Calculated properties

Task: estimate the r2SCAN result for Al4Pt2Ti [R-3m] (under biaxial strain of +0.75% in the (11-20) plane).
Answer: D(E) averaged from about 0.2 eV below to about 0.2 eV above E_F 0.462 states/eV per atom, spin polarisation of the electronic states near the Fermi level 59.03 %, largest atomic spin magnetic moment 0.732 μB, elastic strain energy 0.872 meV/atom and mean in-plane normal stress in the tension-positive convention 1.688 GPa

Q: What does MS0 give for C40 TaSi2 [P6422]?
A: The D(E) averaged from about 0.2 eV below to about 0.2 eV above E_F is 0.348 states/eV per atom.

Q: What does r2SCAN give for 211 MAX phase AlTa2C (15 GPa)?
A: The D(E) averaged from about 0.2 eV below to about 0.2 eV above E_F is 0.280 states/eV per atom.

Task: estimate the PBEsol+SOC result for Al2Cr3NbC2 [P3m1] (under biaxial strain of -1% in the (0001) plane) (remark: doubtful: the average over energy may be far from the value at the Fermi level itself, and can even change the other way).
Answer: D(E) averaged from about 0.2 eV below to about 0.2 eV above E_F 0.710 states/eV per atom

Task: estimate the HSE06 result for Al2Li3PdZr2 [P3m1] (remark: doubtful: this method may have relaxed the cell to another structure than the given one).
Answer: D(E) averaged from about 0.2 eV below to about 0.2 eV above E_F 0.294 states/eV per atom

Q: What does PBEsol give for Ti2CoS4 [C2/m] (6 GPa)?
A: The D(E) averaged from about 0.2 eV below to about 0.2 eV above E_F is 0.541 states/eV per atom.

Task: estimate the r2SCAN result for ordered Sn2CTe0.5Se0.5 [P-6m2].
Answer: D(E) averaged from about 0.2 eV below to about 0.2 eV above E_F 0.395 states/eV per atom, arithmetic mean of the Voigt and Reuss shear moduli 33.82 GPa, Hill Young's modulus E_H 89.18 GPa, elastic modulus C11 114.1 GPa, elastic modulus C12 59.66 GPa and elastic modulus C13 64.15 GPa

Q: What does r2SCAN give for AgRh6Cr [P4/mmm]?
A: The D(E) averaged from about 0.2 eV below to about 0.2 eV above E_F is 0.979 states/eV per atom, the spin polarisation of the electronic states near the Fermi level is 33.22 %, the arithmetic mean of the Voigt and Reuss shear moduli is 116.2 GPa, the Hill Young's modulus E_H is 297.4 GPa, the elastic modulus C11 is 334.1 GPa and the elastic modulus C12 is 180.7 GPa.